When a (11$\bar{2}$0)-oriented trigonal Al$_2$Ga$_2$NP$_3$ surface [No. 156] (3.7 Å film) is calculated with r²SCAN, the ionization energy is 6.08 eV.

When the (11-20) surface of CdAlSbSe [R3m] (10.8 Å film) is calculated with mBEEF, the electron affinity is 3.96 eV.

When the (010) surface of BiSb3Te6 [P21/m] (4.3 Å film) is calculated with r²SCAN, the electron affinity is 3.98 eV.

When substitutional Al on the In site (4-fold site) in orthorhombic scandium indium sulfide ScIn$_2$S$_4$ [No. 74] (1 in 8) is calculated with GGA-PBEsol, the substitution energy is -0.95 eV.